First-principles data

Task: estimate the r²SCAN+U result for orthorhombic TlMnZrF₇ (Cmcm).
Answer: Neel temperature 0.71 K, mean field temperature 1.6 K and Curie Weiss temperature -2.1 K